the reaction Al(CH2CHCH2)(CH3)2* → Al(CH3)2* + CH2CHCH2* on Al/Ni-terminated NiAl(110) by r²SCAN+rVV10//rev-vdW-DF2 (remark: the same calculation in rev-vdW-DF2 missed its lab check; the saddle has no imaginary mode on a rigid slab) → intrinsic activation energy of the surface step, from the adsorbed reactant 0.47 eV, transition-state energy relative to the gas-phase reactant -1.15 eV
the reaction Ru(dmpd)2* → Ru(dmpd)* + dmpd* on Ru(0001), dmpd: 2,4-dimethylpentadienyl by rev-vdW-DF2 (remark: this method missed its lab check; the saddle is mainly another motion than the bond's breaking; further bonds break past the saddle) → intrinsic activation energy of the surface step, from the adsorbed reactant 0.89 eV, transition-state energy relative to the gas-phase reactant -0.22 eV
reaction SiH2OCH(CH2N(CH3)2)(CH3)* → dmap* + SiH2* on Ni/Si-terminated NiSi(010) (axes b < a < c), dmap: 1-dimethylamino-2-propoxide by r²SCAN+rVV10//rev-vdW-DF2 (remark: the same calculation in rev-vdW-DF2 missed its lab check) → intrinsic activation energy of the surface step, from the adsorbed reactant 0.06 eV
reaction CuO(dmap)* → Cu(dmap)* + O* on Cu(111), dmap: 1-dimethylamino-2-propoxide by r²SCAN+rVV10//rev-vdW-DF2 (remark: the same calculation in rev-vdW-DF2 missed its lab check; the saddle has no imaginary mode on a rigid slab) → intrinsic activation energy of the surface step, from the adsorbed reactant 0.31 eV